DFT results

Zr2S5 in P21/m, monoclinic | r2SCAN+rVV10 | net magnetic moment μ 0.00 μ_B/atom
Mn4NiIrAs in P4/mmm, tetragonal | r²SCAN | K0 103 GPa
AgNiFeHfO5 in Pmn21, orthorhombic | r2SCAN+U | maximum local moment m_max 3.74 μB | magnetization 0.00 T | energy change from FM to the most stable non-FM ordering -148.2 meV per magnetic atom
ZrTiVMn3 in R3m, rhombohedral | PBEsol+DMFT at 600 K with a fixed double counting, paramagnetic | energy gap from paramagnetic DMFT 0.0 eV | m*/m_DFT from DMFT 2.10 | electronic specific heat coefficient γ per formula unit from dynamical mean-field theory 50.2 mJ/(mol K²) | largest DMFT instantaneous local moment m_inst along the spin quantisation axis 2.40 μB | largest persistent on-site moment along one axis in the paramagnetic DMFT solution 1.10 μB
SrCaMoTe4 in P-1, triclinic | r²SCAN | volume 32.5 Å3/atom
GeSi2Te5 in P21/c, monoclinic | r2SCAN+rVV10 | heat of formation -0.05 eV/atom
PdGaS3 in C2/m, monoclinic | r2SCAN+rVV10 | crystal density 4.11 g/cc | E_hull (compound itself excluded from the hull) 65 meV atom⁻¹ | cohesion energy 3.88 eV/atom
Ag2RhCO2F6 in P-1, triclinic | r2SCANh | net magnetic moment μ 0.00 μ_B/atom
Au2GaSi2 in C2/m, monoclinic | r²SCAN | volume 19.1 Å3/atom
ZnGeF4 in P21, monoclinic | r²SCAN | volume 13.8 Å3/atom
GeBO3 in Cm, monoclinic | AFQMC on cohesion (with the RPA's size correction) | cohesive energy from auxiliary-field quantum Monte Carlo 5.68 eV/atom | correlation share of E_coh 32 %
Ni3Pt4 in I4/mmm, tetragonal, compare: mixture | LDA against the same mixture relaxed again | LDA energy relative to the mixture of competing phases 1 meV atom⁻¹